First-principles data

| Crystal | Symmetry | System | Method | Remark | Result |
|---|---|---|---|---|---|
| D022 VAl₃ | - | Hf_{Al} (site 2 of 2), 1 out of 27 | HSE12s | - | density of states within about 0.4 eV of the Fermi level 0.144 states/eV per atom |
| Ti3TaC | C2/m | F substituting for C, 1 in 6 | PBEsol | - | density of states within about 0.4 eV of the Fermi level 1.089 states/eV per atom |
| Sr₂Ta₅O₉ | P4/mmm, #123 | - | PBEsol | - | density of states within about 0.4 eV of the Fermi level 0.186 states/eV per atom |
| Ca2Pd4AlGe3 | P-4m2 | neutral Pd interstitial, 30-atom cell | HSE06 | - | density of states within about 0.4 eV of the Fermi level 0.378 states/eV per atom |
| SrMo₁₅ | R-3m, #166 | long dopant–dopant distance | r2SCAN | - | density of states within about 0.4 eV of the Fermi level 0.622 states/eV per atom |
| orthorhombic W₂C | - | - | LDA | - | density of states within about 0.4 eV of the Fermi level 0.484 states/eV per atom |
| Sr2Pt3AuGa4 | C222 | - | BEEF-vdW | - | density of states within about 0.4 eV of the Fermi level 0.490 states/eV per atom |
| MgAu4CuAl2 | R-3m | neutral O interstitial, 32-atom cell | PBEsol | - | density of states within about 0.4 eV of the Fermi level 0.268 states/eV per atom |
| B1 ScN | - | V_{Sc}⁰, supercell of 32 atoms | r2SCAN | doubtful: a missing or small moment may come from starting with too little spin, or none | density of states within about 0.4 eV of the Fermi level 0.255 states/eV per atom |
| Ca2In8Ga | P4/mmm | - | PBEsol | doubtful: it relaxed to a cell whose proportions differ from the given one's by over 8% | density of states within about 0.4 eV of the Fermi level 0.456 states/eV per atom |
| VNi | P4/nmm, #129 | - | HSE06 | - | density of states within about 0.4 eV of the Fermi level 0.552 states/eV per atom |
| Ni₅AgIn₉ | P31m, #157 | Cd_{In} (next to 1 Ag, 6 In and 4 Ni), 5.56% Cd doping | HSE06 | - | density of states within about 0.4 eV of the Fermi level 0.252 states/eV per atom |
| Ca₂Cu₄PtGe₃ | C222, #21 | Si_{Ge} (4-fold site), 1 out of 9 | HSE06 | - | density of states within about 0.4 eV of the Fermi level 0.320 states/eV per atom |
| B2 CoSi | - | Ti_{Co}, 6.25% Ti doping | r²SCAN+rVV10 | doubtful | density of states within about 0.4 eV of the Fermi level 0.316 states/eV per atom; spin polarisation near the Fermi level -8.43 %; net spin moment of the cell 11.08 μB; largest spin moment on one atom 0.949 μB |
| MgScPtCu | F-43m, #216 | Ni_{Pt}, 1 out of 8 | PBEsol | - | density of states within about 0.4 eV of the Fermi level 0.576 states/eV per atom |
| Pd₆ZnBi | P4/mmm, #123 | Pb_{Bi}, 1 out of 4 | PBEsol | - | density of states within about 0.4 eV of the Fermi level 0.706 states/eV per atom |
| UBiTe | P4/nmm, #129 | - | r2SCAN | - | density of states within about 0.4 eV of the Fermi level 0.907 states/eV per atom; spin polarisation near the Fermi level 77.15 %; largest spin moment on one atom 2.691 μB |
| LaYGa₂ | P4/mmm, #123 | Cd_{Ga}, 1 out of 16 | r2SCAN | - | density of states within about 0.4 eV of the Fermi level 0.538 states/eV per atom |
| La₃Ru | Pnma, #62 | Cu_{Ru}, 1 out of 8 | r2SCAN | - | density of states within about 0.4 eV of the Fermi level 1.100 states/eV per atom |
| Y₃Ru₂Al₉ | Immm, #71 | - | r²SCAN+rVV10 | - | density of states within about 0.4 eV of the Fermi level 0.381 states/eV per atom |
| IrPt₂Al₃ | I4/mmm, #139 | Ir_{Pt}⁰ (next to 8 Al and 4 Ir), supercell of 24 atoms | optB88-vdW | - | density of states within about 0.4 eV of the Fermi level 0.223 states/eV per atom |
| orthorhombic PdSi | - | As_{Pd}, 1 out of 16 | r²SCAN+SOC | - | density of states within about 0.4 eV of the Fermi level 0.302 states/eV per atom |
| WSi₄C₅ | P3m1, #156 | Ga_{Si} (site 2 of 4), 1 out of 16 | PBEsol | - | density of states within about 0.4 eV of the Fermi level 0.217 states/eV per atom |
| SrAcFeO₄ | I4mm, #107 | Co_{Fe}, 1 out of 5 | r2SCAN | - | density of states within about 0.4 eV of the Fermi level 0.069 states/eV per atom; spin polarisation near the Fermi level -48.24 %; net spin moment of the cell 20 μB; largest spin moment on one atom 3.940 μB |